First-principles data

r2SCAN meta-GGA gives trigonal Hf$_{4}$Zr$_{2}$TlPbB$_{10}$ (space group P3m1) a shear modulus of 118 GPa and a Young's modulus of 283 GPa.
DFT-LDA gives triclinic InSnI$_{4}$ (space group P1) (compare: mixture) a volume in LDA of 40.43 Å³ per atom and a formation energy in LDA of -0.398 eV per atom.
r2SCAN meta-GGA gives Ca2SnS4 (space group Pnma) a volume of 26.8 Å³ per atom.
r2SCAN meta-GGA predicts that trigonal In$_{34}$WN$_{36}$ (space group P3) has a density of 6.82 g/cm³, an energy above competing phases of 21 meV/atom and a cohesive energy of 3.78 eV/atom.
r2SCAN meta-GGA predicts that tetragonal Mg$_{3}$Ga$_{8}$Al$_{2}$Sn$_{3}$P$_{16}$ (space group P$\bar{4}$2c) has a formation energy of -0.49 eV per atom.
r2SCAN meta-GGA gives trigonal Co$_{2}$NiAl$_{3}$ (space group P$\bar{3}$m1) a shear modulus of 113 GPa and a Young's modulus of 280 GPa.
r2SCAN meta-GGA predicts that trigonal Hf$_{2}$BBi$_{2}$ (space group P$\bar{3}$m1) has a volume of 23.9 Å³ per atom.
derived from HSE06, and from the study of self-trapping (r²SCAN, with the carrier's self-interaction removed), with any spin-orbit correction predicts that beta-stannous tungstate has a computed band gap, with any spin-orbit shift, less the depth of the self-trapped electron's level of 2.10 eV.
HSEsol gives monoclinic Ag$_{2}$Al$_{2}$TeS$_{3}$ (space group C2) a computed band gap of 2.55 eV.
r2SCAN meta-GGA gives the (210) surface of Zr2W3Re (space group P4332) a work function of 3.69 eV.
r2SCAN meta-GGA predicts that A-type neodymia (0001) has a surface energy of 0.95 J/m².
the study of a defect (r²SCAN, against HSE06's band edges) gives $\mathrm{H_{i}}$ in triclinic Be$_{4}$Si$_{4}$SbAs$_{7}$ (space group P1) a defect's formation energy in mid-gap, under the growth that favours it of 1.74 eV.
r2SCAN meta-GGA gives rhombohedral LuScC (space group R3) a shear modulus of 59 GPa and a Young's modulus of 144 GPa.
HSE06 hybrid DFT predicts that monoclinic Zr$_{7}$Sn$_{16}$TcO$_{47}$F (space group Cm) has a computed band gap of 2.38 eV.
DFT (PBEsol) gives YGe (space group Pnma) a bulk modulus of 88 GPa.
r²SCAN+rVV10 predicts that Li4RhH5 (space group I4/m) has a density of 2.87 g/cm³, a cohesive energy of 2.85 eV/atom and a states at Fermi level of 0.143 per eV per atom. As measured, Li4RhH5 (orthorhombic, Cmcm) has a density of 2.895 g/cm³ (single crystal, X-ray density from unit cell, single-crystal X-ray diffraction).